DFT results

| compound | symmetry | case | experiment | method | remark | result |
|---|---|---|---|---|---|---|
| BaCo$_2$F$_6$ | P$\bar{3}$1m | +2.4% uniaxial strain along [11-20] | - | HSE | - | lattice constant c 5.494 Å; density 4.281 g/cm³; mean distance to the nearest neighbour 2.113 Å; shortest distance from Co to its first shell of neighbours 2.050 Å; longest distance from Co to its first shell of neighbours 2.071 Å; mean transverse strain -0.936 % |
| Ca$_2$MgSe$_3$ | P$\bar{3}$m1 | - | - | LDA | - | mean electron mass 0.40 electron masses |
| Cd$_2$Ir$_9$Mg | Imm2 | - | - | r2SCAN+rVV10 | doubtful: it includes the strain energy of another functional's geometry | energy of mixing from MgIr3 and CdIr3 in the Imm2 structure -4.510 meV/atom |
| ordered In$_{0.5}$Al$_{0.5}$S | Cm | - | - | HISS | - | computed smallest direct gap 1.632 eV |
| HfScY | I4mm | - | - | MS-PBEl | - | volume 26.4 Å³ per atom |
| AgCs$_3$Rb$_2$Sb$_2$ | R$\bar{3}$m | - | - | GGA-PBEsol | - | elastic Debye temperature 116.6 K |
| SiTi | P4/mmm | - | - | optB88-vdW | - | volume 14.6 Å³ per atom |
| As$_2$CuPdSr$_2$ | P$\bar{6}$m2 | - | - | WC | - | volume 22.6 Å³ per atom |
| 4H-CSi | - | +1.5% shear strain between [0001] and [1-100] | unstrained CSi (3C, F-43m): smallest direct gap 5.8 eV (X5v-X1c critical point transition, assigned with band calculation, reflectivity) | r²SCAN | - | computed smallest direct gap 3.762 eV |
| Ba$_2$Br$_2$HgO$_2$ | C2/m | -1.2% uniaxial strain along [001] | - | r²SCAN | - | static permittivity 9.6 |
| Au$_5$Cr | P4/mmm | - | - | GGA-PBEsol | not the ground state | bulk modulus 159 GPa |
| Sc$_4$SnTe$_7$ | P$\bar{3}$m1 | - | - | LDA | without LO-TO splitting | top optical phonon 252 cm⁻¹ |
| CuIn$_3$La$_4$ | Pmm2 | - | - | r2SCAN+D3(BJ) | - | density of states within about 0.2 eV of the Fermi level 0.819 states/eV per atom |
| BaO$_8$Pt$_4$ | R$\bar{3}$m | - | - | AM05+U | doubtful: a missing or small moment may come from starting with too little spin, or none | density of states within about 0.4 eV of the Fermi level 0.689 states/eV per atom |
| Pd$_4$W | I4/m | - | - | PBEsol+SOC | - | density of states within about 0.2 eV of the Fermi level 0.750 states/eV per atom |
| As4S3O | P1 | +3% biaxial strain in the (001) plane | - | GGA-PBEsol | - | computed band gap 0.00 eV |
| ScAlN2 | C2/m | -1% uniaxial strain along [100] | - | r²SCAN | - | volume 9.9 Å³ per atom |
| H$_4$TeY$_2$ | R$\bar{3}$m | - | - | LDA | - | energy of formation -1.07 eV per atom |
| CInZr$_2$ | R3m | - | - | BEEF-vdW | - | volume 18.6 Å³ per atom |
| CdHg2S3 | Cmc21 | - | - | r2SCAN+D4 | - | energy of formation -0.46 eV per atom |
| VCu2 | Cmcm | on the lattice of VAu2 | - | HSEsol | - | density of states within about 0.4 eV of the Fermi level 0.282 states/eV per atom; largest spin moment on one atom 2.738 μB |
| Ni2AgCuIn2 | P3m1 | -1% biaxial strain in the (11-20) plane | - | HSEsol | - | volume 14.5 Å³ per atom |
| Cu2GeSTe2 | Imm2 | +3% uniaxial strain along [001] | - | HSE | - | density of states within about 0.2 eV of the Fermi level 0.120 states/eV per atom; energy relative to the unstrained cell 2.695 meV/atom; uniaxial stress, positive in tension 1.268 GPa |
| cubic Laves phase HfNi$_2$ | - | - | - | HSE12s | - | density of states within about 0.2 eV of the Fermi level 0.369 states/eV per atom |